Simulation summary

orthorhombic C2H4AlCl4Cu (space group Pna21); HSE06; calculated VBM–CBM gap 5.37 eV